Computed values

| Crystal | Symmetry | Case | Method | Remark | Result | experiment |
|---|---|---|---|---|---|---|
| ZnHg2Cu3 | P-3m1 | - | r2SCAN | without LO-TO splitting | ω_max(Γ) 165 cm⁻¹ | - |
| Cu₂Sr | Fd3̄m | - | PBEsol | - | K_0 58 GPa | - |
| GaIn₃Te₆ | R3 | - | r2SCAN | - | mass density 6.212 g/cm³; mean nearest-neighbor separation 2.868 Å; a-axis lattice constant 7.393 Å; unit cell dimension c 19.99 Å; ⟨d_NN⟩ (Te site, 4-fold coordination) 2.962 Å | - |
| GaRhIrSc | F4̄3m | - | BEEF-vdW | without LO-TO splitting | ω_max(Γ) 263 cm⁻¹ | - |
| GaIr₂Hf | I4/mmm | -0.8% (001) biaxial strain | r2SCAN+D3(BJ) | - | DOS within ~0.2 eV of E_F 0.216 states/eV per atom; Fermi-surface average of v_F 9.258 10⁵ m/s; ΔE vs. the undeformed cell 2.163 meV/atom; half-trace of the in-plane stress tensor (compression negative) -2.837 GPa | - |
| SrNb2O6 | P-31m | - | r2SCAN | doubtful | orientationally averaged effective hole mass (harmonic average) 3.641 mₑ | - |
| AlPS₂TeSe | P1 | SL with (m, n) = (1, 1) | r2SCAN | - | orientationally averaged effective hole mass (harmonic average) 0.848 mₑ; largest normal-mode wavenumber at the simulation cell's Brillouin-zone center 507.4 cm⁻¹ | - |
| RbKNaTiOF5 | Imm2 | - | PBEsol | without LO-TO splitting | ω_max(Γ) 865 cm⁻¹ | - |
| hcp Zr | - | - | rev-vdW-DF2 | - | DOS within ~0.4 eV of E_F 1.192 states/eV per atom | - |
| Ti3ReAu2 | P4/mmm | - | PET-OMat-S (machine-learned potential) | - | formation energy -0.44 eV atom⁻¹ | - |
| CdMgS₂ | R3m | - | HSE12 | - | calculated lowest direct band-gap energy E_dir 3.292 eV | - |
| PdNiTi₄ | P4/mmm | - | r2SCAN | - | lowest ω_opt(Γ) (< 0 if imaginary) 110.2 cm⁻¹ | - |
| CaPdCl5 | C2/c | - | r2SCAN | without LO-TO splitting | ω_max(Γ) 364 cm⁻¹ | - |
| RbKAu2C4 | P-4m2 | - | TPSS | - | electron effective mass 0.36 mₑ | - |
| VK₂I₃F | Immm | - | PBEsol | - | total magnetic moment per atom 0.43 μ_B/atom | - |
| Rb2ZrClI3Br2 | Cm | - | r2SCAN | doubtful: the cell and its end members may not have kept one structure | Rb₂ZrClBr₅–Rb₂ZrClI₅ mixing energy (I4mm endmembers as reference) -6.620 meV/atom | - |
| CrV₅ | Cmmm | - | PBEsol | doubtful: it relaxed to a cell whose proportions differ from the given one's by over 8% | DOS within ~0.4 eV of E_F 1.401 states/eV per atom | - |
| CuWTi | I4mm | at the lattice parameters of TiWAl | PBEsol | - | (ρλ)_ab 9.333 10⁻¹⁶ Ω m²; ρ_0λ along c 11.72 10⁻¹⁶ Ω m² | - |
| Cd₄Mg₃S₅Se₂ | R3m | at the lattice parameters of Mg₃Zn₄S₅Se₂ | r2SCAN | without LO-TO splitting | ω_max(Γ) 463 cm⁻¹ | - |
| Al₅AsSb₄ | R3m | +3% [11̄00] uniaxial strain, lateral dimensions fixed | DD-r2SCANH+SOC | - | calculated lowest direct band-gap energy E_dir 0.904 eV | - |
| Ti6Ga2C | P4/mmm | +1% uniaxial strain along [001] | PBEsol | - | average volume per atom 14.8 Å³/atom | - |
| Rb₂P₅N | Fmmm | - | PET-OMat-S+D3(BJ) (machine-learned potential) | doubtful: the cell and its end members may not have kept one structure | RbN₃–RbP₃ mixing energy (I4/mcm endmembers as reference) 28.48 meV/atom | - |
| MnTe | Cmc21 | - | AM05+U | - | total magnetic moment per atom 0.00 μ_B/atom | - |
| GeO₂ | I4/m | - | PBEsol | - | calculated lowest direct band-gap energy E_dir 2.900 eV | GeO2 (rutile, P42/mnm): optical gap 5.35 eV (direct-allowed transition) |